Calculated properties

crystal; space group; system; functional; remark; In 3d XPS chemical shift vs. the equivalent site in the defect-free crystal [eV]; In 3d BE shift referenced to the mean over In sites in the pristine host [eV]; In 3d initial-state CLS vs. the equivalent site in defect-free bulk [eV]; final-state contribution to the In 3d core-level shift relative to the same site in the perfect crystal [eV]
InGaZnO4 (indium gallium zinc oxide); P2/m, monoclinic; sulfur substitutional on oxygen (SO), Ga and Zn ordered in rows, charge 0, on the O site with 1 Ga at 1.94 Å and 3 In at 2.21 to 2.23 Å, atom: In with 5 O at 2.13 to 2.26 Å and 1 S at 2.46 Å, 2.5 Å from the defect; r²SCAN ΔSCF; such values missed their lab check, which had only other elements; -0.02; 0.01; 0.13; -0.15